First-principles data

With r²SCAN, we obtain for Al₂CuNi₃ (P3m1) ((112̄0) biaxial strain, ε = +1.2%) an electronic DOS in a window of about ±0.2 eV centered on the Fermi energy of 0.697 states/eV per atom, a strain-induced change in total energy of 3.230 meV atom⁻¹ and a mean in-plane stress σ∥ (positive = tensile) of 3.544 GPa.
With r²SCAN, we obtain for Zn₂OCl₂ (Fddd) (+1.5% axial strain in the [001] direction) a computed direct gap Eg,dir of 2.947 eV.
With PBEsol+DMFT, we obtain for GaCr₃C₂ (P6₃/mmc) a maximum dynamically screened moment of a d shell in the paramagnetic state of 0.533 μ_B, a largest instantaneous d-shell magnetic moment of 1.981 μ_B and an effective mass enhancement of 1.464.
Calculations on Fe3PtNi4 (C2/m) (-4.5% biaxial strain in the (010) plane) with r²SCAN yield an electronic DOS in a window of about ±0.2 eV centered on the Fermi energy of 0.557 states/eV per atom, a spin polarisation in the vicinity of the Fermi level of -49.93 % and a maximum site-projected spin moment of 3.002 μ_B.
With HSE, we obtain for AuNiCr₂ (P4/mmm) (+2.4% axial strain in the [110] direction) (remark: doubtful) a strain-induced change in total energy of 2.163 meV atom⁻¹ and a uniaxial tensile stress (negative in compression) of 2.006 GPa.
Calculations on Fe₄Ca₄P₄CN₃ (I4mm) with HSE yield an electronic DOS in a window of about ±0.4 eV centered on the Fermi energy of 0.191 states/eV per atom.
Calculations on SnSrSe₂ (Pmc2₁) with MACE-MPA-0 (machine-learned potential) yield an E_form of -1.26 eV atom⁻¹.
With HSE, we obtain for ReTaGe (P6̄2m) (fixed TaCrGe cell) an electronic DOS in a window of about ±0.2 eV centered on the Fermi energy of 0.518 states/eV per atom.
Calculations on Al₃InAs₂P₂ (P3m1) (-0.5% axial strain in the [112̄0] direction) with OFR2 yield an average volume per atom of 22.7 A^3/atom.
Calculations on Au₂AgCuBa₄O₈ (I4/mmm) with SOGGA yield a computed band gap of 0.00 eV.
With PET-MAD-S 1.6 (machine-learned potential), we obtain for Zn6Se5Te (P-3m1) (remark: without LO-TO splitting) a highest phonon wavenumber at q = 0 (without LO–TO splitting) of 188 cm^-1.
With PET-OMat-S (machine-learned potential), we obtain for Al₅Ag₆Ti (Cmmm) an average volume per atom of 16.9 A^3/atom.